Computed values

1. peracetic acid oxidation of the Si–H bond of the Si model cluster Si(SiH₃)₂(OH)–H in aqueous solution, 3 extra explicit H2O, [etchant] = 1 M, one-step oxidation, not the lowest path found: PBE0-D3(BJ)/SMD//B3LYP-D4 (remark: this method missed its lab check) overall free-energy barrier ΔG‡ (25 °C, largest climb from the reactants or any earlier minimum) 99.1 kJ mol⁻¹
2. reaction of adsorbed Mo(CH₂CHCH₂) with adsorbed O to give adsorbed Mo and adsorbed CH₂CH(CH₂)O on the (110) surface of molybdenum: rev-vdW-DF2 (remark: this method missed its lab check; only an estimate, as no saddle converged) activation energy relative to the separately adsorbed reactants 2.01 eV
3. amorphous HfO2 on amorphous In3GaZn2O8, Hf atom (bonded to 8 O at 2.01 to 2.80 Å; 2.2 Å into the amorphous HfO2 from the interface) in a stack: PBEsol ΔSCF on HSE06 geometries (remark: atoms' shifts narrowly missed their lab check; one small model of the interface; the frozen core made Hf's shifts 21% too large in test molecules) Hf 4f CLS vs. mean BE inside a-HfO₂ -0.42 eV, initial-state Hf 4f CLS (vs. a-HfO₂ interior average) -0.38 eV, ΔBE(Hf 4f) from final-state screening (vs. a-HfO₂ interior average) -0.04 eV
4. gas-phase dissociative electron attachment e⁻ + TeMe2 → TeMe⁻ + CH3: PBE0-D3(BJ)//ωB97X-D3(BJ) (remark: not checked against measurements) thermodynamic threshold (T = 0 K) 0.59 eV
5. InGaZnO₄ in the amorphous phase, O atom (bonded to 2 Ga and 1 Zn; 3.38 Å from the defect) at interstitial H (charge +1; as a hydroxyl; nearest metals Ga at 2.4 Å, In at 2.6 Å, Ga at 2.8 Å, Ga at 2.9 Å and Zn at 3.0 Å): HSE06 on r2SCAN geometries (remark: such values missed their lab check; a learned potential made the glass; includes a lasting rearrangement of the glass) electric quadrupole coupling constant C_Q of the O-17 nucleus 5.96 MHz
6. β-Si3N4(0001) with 6.0 NH2 and 6.0 NH per nm², C atom (bonded to 3 H and N; one of 6 alike) of intact adsorbed Al(NMe2)3, coverage 0.67 per nm²: r2SCAN+rVV10 shortest C–H bond 1.09 Å, distance from C to its farthest bonded H neighbor 1.10 Å, C-N bond distance 1.45 Å, height along the surface normal, measured from the adsorbate-free slab's topmost heavy atom 3.0 Å
7. isolated neutral Be–W atom pair, putative electronic ground state: scalar-relativistic r2SCAN HOMO level at 1 Å separation -3.95 eV, HOMO level at 1.1 Å separation -4.08 eV, HOMO level at 1.2 Å separation -4.22 eV, HOMO level at 1.3 Å separation -4.92 eV, HOMO level at 1.4 Å separation -5.18 eV, HOMO level at 1.5 Å separation -5.04 eV
8. hcp ruthenium (space group P6₃/mmc), vacancy–silver defect pair (V_Ru–Ag_Ru), in the lowest-lying minimum on its diffusion path: r2SCAN (remark: a rival form or path lies close; the same calculation in PBEsol missed its lab check) lowest eigenvalue of the elastic dipole tensor (positive for lattice expansion) -3.0 eV, P2, elastic dipole tensor eigenvalue with P1 ≤ P2 ≤ P3 (positive for expansion) -2.8 eV, P1 (elastic dipole principal values ordered P1 ≥ P2 ≥ P3, positive for dilatation of the crystal) 0.3 eV
9. gas-phase dissociative ionization e⁻ + AlH2(NEtMe) → AlH2 + NEtMe⁺ (rearranged) + 2 e⁻: r2SCAN-D4//ωB97X-D3(BJ) (remark: not checked against measurements) thermodynamic threshold (T = 0 K) 9.10 eV
10. gaseous RhBr4, name: rhodium tetrabromide: ωB97M-V//ωB97X-D3(BJ) (remark: not checked against measurements; a ground state's spin is unsure) adiabatic electron affinity (EA_a) 4.64 eV, E(neutral) − E(anion) at the anion's equilibrium geometry 5.19 eV
11. bare Co(0001) surface, reaction Hacac → C5H7O2* + H* (by C-H scission; Hacac = acetylacetone (enol)), 0.84 nm² supercell: r2SCAN+rVV10 (remark: this method missed its lab check on barriers) activation energy from the adsorbed state 0.52 eV, transition-state energy relative to the separated reactants -0.83 eV
12. the gas-phase dissociative electron attachment e⁻ + Te(OH)(OiPr) → Te(OiPr)⁻ + OH: r2SCAN-D4//ωB97X-D3(BJ) (remark: not checked against measurements) thermodynamic threshold (T = 0 K) 0.97 eV